Ni14GeSi (P4/mmm) by r2SCAN -> ΔHf -0.13 eV atom⁻¹
tetragonal CoO4S (I-4, tetragonal) by r²SCAN+U -> average spin moment ms per Co site including the moments it induces 3 Bohr magnetons
trigonal Bi2NiPd (P-3m1, trigonal) by r2SCAN -> per-atom electron population of the occupied Ni(3d) states 8.9, occupied Ni 3d band center relative to the Fermi level -1.69 eV, per-atom electron population of the occupied Pd(4d) states 9.3, occupied Pd 4d band center relative to the Fermi level -3.19 eV, per-atom electron population of the occupied Bi(6s) states 1.8, occupied Bi 6s band center relative to the Fermi level -11.16 eV
NiPd4Pt (P2/m) by r2SCAN -> ρ_calc 13 g/cm^3